Q: What does GGA-PBEsol give for the (110) tetragonal V₅RuFe₄ surface (P4/mmm) (8.1 Å film)?
A: The workfunction is 4.64 eV.

Task: estimate the HSE result for the (0001) trigonal In₂Te surface (P-3m1) (11.0 Å film).
Answer: workfunction 3.34 eV

Task: estimate the v2-sregTM result for the (001) CrB-type yttrium monosilicide surface (22.8 Å film).
Answer: workfunction 3.20 eV

Q: What does LDA give for the (10-10) surface of Cu5Si (P-62m) (11.4 Å film)?
A: The workfunction is 4.89 eV.

Q: What does r²SCAN give for the (100) surface of Au5Cu4Ga2 (C2/m) (12.8 Å film)?
A: The workfunction is 4.69 eV.

Task: estimate the r2SCAN+SOC result for a (110)-oriented surface of cubic NpTe (neptunium monotelluride) (Fm-3m) (10.8 Å film).
Answer: workfunction 3.05 eV

Task: estimate the HSE result for the (001) orthorhombic Ni₈Sn₂Sb surface (Immm) (16.4 Å film).
Answer: workfunction 4.50 eV

Task: estimate the r²SCAN result for the (001) orthorhombic ScZnIn₂ surface (Cmcm) (5.0 Å film).
Answer: workfunction 3.87 eV

Task: estimate the HSE result for a (100) film of SrIrNiSb2 (about 11 Å thick (on the ordered crystal's own axes), with Rh for the outermost Ir).
Answer: workfunction 4.03 eV

Q: What does HISS give for the (11-20) rhombohedral Ba₂Pd₆GaAs surface (R-3m) (9.9 Å film)?
A: The workfunction is 3.78 eV.

Task: estimate the r2SCAN+SOC result for the (110) cubic LiTaRuSi surface (F-43m) (6.4 Å film).
Answer: workfunction 3.59 eV

Task: estimate the optB88-vdW result for a (001) slab of TaPt₂ (about 8 Å thick ({11-20} on the underlying hexagonal axes), with Nb for the outermost Ta).
Answer: workfunction 4.40 eV

Q: What does GGA-PBEsol give for the (110) tetragonal Sc₅MnCu₄ surface (P4/mmm) (4.5 Å film)?
A: The workfunction is 3.47 eV.

Task: estimate the GGA-PBEsol result for niobium on the tantalum site (next to 13 Ta and 1 Te) in a sheet of Ta₅Te₂ (1 in 20).
Answer: workfunction 3.79 eV

Task: estimate the HSE result for the (100) monoclinic Mo₃IrPt₂ surface (P2/m) (9.7 Å film).
Answer: workfunction 5.11 eV

Q: What does LDA give for the (110) tetragonal ScSbSe surface (P4/nmm) (13.4 Å film)?
A: The workfunction is 4.03 eV.

Task: estimate the HSE result for the (110) tetragonal Pd₂NiAu surface (P4/mmm) (5.9 Å film) (remark: doubtful: the cells may be in different spin or electronic states, so their differences needn't come from the stated change).
Answer: workfunction 4.84 eV

Task: estimate the r²SCAN result for a (110) slab of V₃W₆Cr₂ (about 8 Å thick (on the ordered crystal's own axes), with Mo for the outermost Cr).
Answer: workfunction 4.55 eV

Task: estimate the r²SCAN result for a (001) slab of AlSn₄ (about 13 Å thick, with Pb for the outermost Sn).
Answer: workfunction 3.92 eV

Q: What does LDA give for the (110) tetragonal TiAu₂Al surface (P4/mmm) (8.6 Å film)?
A: The workfunction is 4.63 eV.

Q: What does LDA give for the (110) cubic VRuCoGa surface (F-43m) (6.2 Å film)?
A: The workfunction is 5.02 eV.

Task: estimate the LDA result for a (10-10)-oriented surface of trigonal TlAlMo₂O₈ (thallium aluminum molybdate) (P-3m1) (4.8 Å film).
Answer: workfunction 4.91 eV

Q: What does GGA-PBEsol give for the (110) orthorhombic Sr₂Zn₃ surface (Cmce) (7.4 Å film)?
A: The workfunction is 2.76 eV.

Q: What does r2SCAN+SOC give for the (11-20) hexagonal LaPtPdIn surface (P-6m2) (11.5 Å film)?
A: The workfunction is 3.56 eV.